First-principles data

ZnReB4C16N16 (P-3m1)
functional: HSE06
calculated band gap: 0.90 eV

MoBe (Cmcm)
functional: r2SCAN
calculated band gap: 0.00 eV

ZrSnO4 (Cmmm)
functional: G0W0 with spin-orbit coupling
calculated band gap: 4.45 eV

K2UTeO7 (P21/c)
functional: DD-r²SCANH with spin-orbit coupling
calculated band gap: 5.22 eV

Nd2Al3Ge (Pmm2)
functional: r²SCAN+rVV10
remark: 4f levels left out
calculated band gap: 0.00 eV

Li3CrV2O6 (C2/m)
functional: HSE06
calculated band gap: 2.68 eV

MgZrN2 (R-3m)
functional: HSE06
calculated band gap: 2.03 eV

MnPt15Sc16O56 (R-3m)
functional: HSE06
calculated band gap: 3.10 eV